First-principles data

A (001) surface slab of FeCoNi (~11 Å thick, indexed on the ordered crystal's axes, outermost Fe replaced by Mn) was studied in PBEsol, where its work function Φ equals 4.15 eV.

Within PBEsol, neutral antisite strontium on the calcium sublattice in SrCa$_{2}$Ir in Cmcm (24-atom supercell, referenced to the pure elements) is found to have a formation energy of 0.28 eV.

Within PET-OMat-S (machine-learned potential), a neutral vacant chlorine site (6-fold site) in Cs$_{3}$CdCl$_{5}$ in I4/mcm (36-atom supercell, referenced to the pure elements) is found to have a formation energy of 3.29 eV.

Sc$_{3}$TiIr$_{4}$ (110) in P4/mmm (d$_{slab}$ = 4.4 Å) was studied in BLYP, where its work function Φ equals 3.25 eV.

Within HSE12s, Ag$_{3}$Cu$_{7}$ (110) in Pmmm (d$_{slab}$ = 8.1 Å) is found to have a calculated band gap of 0.00 eV.

Within AM05, B19 TiAu (100) (d$_{slab}$ = 4.6 Å) is found to have an electronic density of states near the Fermi level (within about 0.2 eV) of 1.368 states/eV per atom, a spin polarization near the Fermi level of 9.44 % and a largest single-site spin moment (m$_{max}$) of 1.202 μ_B.

A substitutional aluminum impurity at the nitrogen site in CuBC$_{4}$N$_{4}$ in P$\bar{4}$3m (1 of 16 replaced) was studied in MS0 (remark: doubtful: it includes the strain energy of another functional's geometry), where its energy of substitution equals 4.24 eV.

The (010) surface of Sc2VC2 in C2/c (9.7 Å film) was studied in WC, where its surface energy σ equals 2.38 J m-2.

CsRbH$_{2}$Cl$_{4}$ (100) in I422 (d$_{slab}$ = 14.3 Å) was studied in r2SCAN, where its electron affinity (EA) equals 1.19 eV.

Ga substituting for Hg in SrHgAs2O7 in P-1 (1 in 4) was studied in HSE06, where its calculated largest E$_{g}$ near the Fermi energy equals 3.045 eV and its calculated energy separation between the highest filled and lowest empty states equals 0.000 eV.

Sr2YSbO6 in R-3 was studied in HSE06, where its formation energy equals -2.75 eV per atom.

A substitutional silicon impurity at the nitrogen site (site 3 of 6) in In$_{2}$Al$_{2}$N$_{3}$Sb in Pm (1 of 12 replaced) was studied in r2SCAN+D3(BJ) (remark: doubtful: it includes the strain energy of another functional's geometry), where its energy of substitution equals 3.30 eV.